Computed values

1. Sn3S4Se2, S_{Se}^× in a sheet, 36-atom cell: HSE12 (remark: doubtful) ionization potential 7.14 eV
2. Ti6Al2N [P-3m1], Ge_{Al}, 1 in 6: HSE06 substitution energy -0.58 eV
3. HfS2, two-dimensional crystal: r²SCAN electron affinity 5.04 eV
4. CsVI3 [P63/mmc], v_{V}^×, 30-atom cell: GGA-PBEsol (remark: not the ground state) net spin moment of the cell 13 μB, largest spin moment on one atom 2.466 μB
5. TaNb6In [Pm-3], V_{Ta}^×, 32-atom cell, from the pure elements: MACE-MPA-0 (machine-learned potential) defect formation energy 2.77 eV
6. Hf5SSe9 [P3m1]: RS-DDH calculated widest gap near the Fermi level 1.045 eV, calculated gap between filled and empty levels 1.045 eV
7. CdS [R3m], (11-20) facet, 4.1 Å film: LDA electron affinity 4.02 eV [measured: CdS (P63mc): electron affinity = 4.5 eV (approximate value)]
8. HfGaAl [P4/nmm], (001) surface, 20.9 Å film: GGA-PBEsol surface energy 1.70 J/m²
9. EuRu2As2 [I4/mmm], (101) facet, 7.7 Å film: r²SCAN net moment 1.45 μB per atom
10. K2Pb2AsSb [P3m1], V_{Sb}^×, 24-atom cell: PBEsol+D3(BJ) (remark: doubtful) net spin moment of the cell 0.333 μB, largest spin moment on one atom 0.066 μB
11. Y6P2Sb3As [Cm]: GGA-PBEsol density of states within about 0.4 eV of the Fermi level 0.197 states/eV per atom, energy of mixing from Y3PSb2 and Y3PAs2 in the P-3m1 structure 9.434 meV/atom
12. TaMoCo5Al [Amm2], H_{i}^×, 32-atom cell, from the pure elements: HSE06 (remark: doubtful: it includes the strain energy of another functional's geometry) defect formation energy -8.81 eV
13. ZrIrGa2 [Cmcm]: TM density of states within about 0.4 eV of the Fermi level 0.470 states/eV per atom
14. Sc5Ga2Sn [Fmmm], Pb_{Sn}, 1 in 4: HSE06 substitution energy 0.40 eV
15. Ti5Si3 [P63/mcm], Sn substituting for Si, 1 in 12: HSE06 density of states within about 0.4 eV of the Fermi level 0.428 states/eV per atom
16. Sr2GaAl7 [P-4m2], neutral Al-on-Ga antisite, 40-atom cell: r²SCAN+SOC density of states within about 0.4 eV of the Fermi level 0.238 states/eV per atom
17. NiCuAl2 [P4/mmm], (110) surface, 4.1 Å film: SCAN+rVV10 (remark: doubtful: it includes the strain energy of another functional's geometry) surface energy 1.75 J/m²
18. TaW3Se8 [Imm2], Ta_{W}^× (site 2 of 2), 24-atom cell: r²SCAN+D3(BJ) mean outward shift of the defect site's first shell of neighbours 0.029 Å, largest shift of a host atom 0.058 Å
19. Nb2WGe6 [C222]: r²SCAN+SOC volume 15.8 Å³ per atom
20. LaRhCoAs2 [P4/nmm]: WC (remark: doubtful: it includes the strain energy of another functional's geometry) energy of formation -0.93 eV per atom
21. LaYSeS [R3m]: LDA density of states within about 0.4 eV of the Fermi level 0.480 states/eV per atom
22. Ti6GaSn2 [P31m], neutral Ga-on-Sn antisite, 27-atom cell, from the pure elements: SCAN+rVV10 (remark: doubtful: it includes the strain energy of another functional's geometry) defect formation energy 0.14 eV
23. CrIr4Rh2Pd [P-4m2]: LDA (remark: doubtful) net moment 0.06 μB per atom
24. Pd2Si [P31m], In_{Si} (site 2 of 2), 1 in 9: GGA-PBEsol substitution energy 0.81 eV
25. BeHgS2 [R3m], (11-20) facet, 7.5 Å film: HSE06 calculated band gap 2.62 eV
26. SbPS3 [Pmn21]: r²SCAN+D3(BJ) energy of formation -0.19 eV per atom
27. MgRhCuSn [F-43m], (110) facet, 6.7 Å film: vdW-DF-cx (remark: doubtful: it includes the strain energy of another functional's geometry) surface energy 1.33 J/m²
28. CrMn2Si [Fm-3m], (110) facet, 3.9 Å film: r²SCAN (remark: doubtful) density of states within about 0.2 eV of the Fermi level 0.622 states/eV per atom, spin polarisation near the Fermi level 17.05 %, largest spin moment on one atom 2.894 μB
29. MoW5S3Te9 [Cm], far pair: r²SCAN+rVV10 interaction energy of the pair (negative for attraction) 0.000 eV
30. Rh2CuSi [Fm-3m]: HISS density of states within about 0.4 eV of the Fermi level 0.233 states/eV per atom
31. TlCrOsO6 [P312], (11-20) facet, 7.6 Å film: HISS largest spin moment on one atom 1.890 μB
32. LiLuTe2 [P-3m1]: GGA-PBEsol bulk modulus 36 GPa